Simulation summary

2Al+1Ga-backed N dangling-bond trap near Si₃N₄ on polar-face Al₀.₂₅Ga₀.₇₅N, 0.8 Å into the Al0.25Ga0.75N from interface 2, the N face, (000-1), of Al0.25Ga0.75N against Si3N4, total charge +1, reaction: N-H + H on an anion → bare N + H2
functional: HISS
remark: one path at one site in one model; not checked against measurements
energy of the reaction's starting state measured from an isolated uncharged dangling bond, H₂ in vacuum and a hole at the Al₀.₂₅Ga₀.₇₅N valence-band top: -6.50 eV